Within DFT (PBEsol), the (110) surface of Ba2LaAu [P4mm] (13.8 Å film) is found to have a surface formation energy of 0.50 J/m2.